Simulation summary

melt-quenched amorphous B0.63Al0.37O1.018N0.321 | r²SCAN+rVV10 (remark: a learned potential made the glass) | longitudinal acoustic velocity: 7.31 km/s | transverse speed of sound: 3.98 km/s
melt-quenched amorphous Al0.39B0.32Si0.29O0.674N0.647 | r²SCAN+rVV10 (remark: a learned potential made the glass) | longitudinal acoustic velocity: 8.40 km/s | transverse speed of sound: 4.81 km/s